Calculated properties

film of PtSb(10$\bar{1}$0) (P6$_3$/mmc) on LiI(100) (Fm$\bar{3}$m)
functional: r2SCAN+rVV10
remark: this method failed a lab check: work of separation
work of separation: 0.28 J/m²

Pnma SrH2(001) on P63/m Si3N4(0001)
functional: r2SCAN+rVV10
work of separation: 3.06 J/m²
shortest distance across: 1.52 Å
interface dipole: -2.47 eV